PBEsol ΔSCF on r²SCAN+rVV10 geometries gives a surface Ru atom (bonded to 9 Ru, and to 2 C of the adsorbate; 0.1 Å above the adsorbate-free surface's top heavy atom) beside intact adsorbed hexafluorobutadiene on clean Ru(0001) (at a coverage of 0.99/nm²) (remark: its lab check passed, but had no case like this) a Ru 3d5/2 core-level binding energy relative to E_F (calibrated against one experimental peak) of 279.78 eV and a Ru 3d5/2 core-level shift with respect to the substrate line of -0.21 eV.